DFT results

Compound, Space group, System, Method, Remark, Result
cubic Sc₂O₃, Ia3̄, "F_O, net magnetization 0 μB (q = +1), 1 μB (q = 0)", DD-r2SCAN, -, (+/0) charge transition level above the VBM 5.86 eV; donor ionization energy (+/0) 0.86 eV
Si₂N₂O, Cmc2₁, "F_O–P_Si, global-minimum configuration found for each charge state", DD-r2SCAN, not checked against measurements, "(+/0) charge transition level above the VBM 3.25 eV; pressure dependence of the (+1/0) level above EV, d(ET − EV)/dP 35 meV/GPa; pressure coefficient of the (+1/0) transition level relative to the conduction band, as depth below the CBM 28 meV/GPa"
c-Si, -, "Pt_Si–Hᵢ, global-minimum configuration found for each charge state", DFT (r2SCAN), the spin is unsure, "acceptor ionization energy (0/−) 0.55 eV; pressure dependence of the (0/-1) level above EV, d(ET − EV)/dP -3 meV/GPa; pressure coefficient of the (0/-1) transition level relative to the conduction band, as depth below the CBM -14 meV/GPa"
α-quartz SiO2, P3221, "C on Si's site next to Ge on Si's site, net spin 1 μB at charge -1 and 0 μB at charge -2", HISS, one charge is never the lowest (negative U); the same atoms are lower as another defect; this method missed its lab check, (−/2−) charge transition level above the VBM 7.18 eV; (−/2−) charge transition level below the CBM 1.80 eV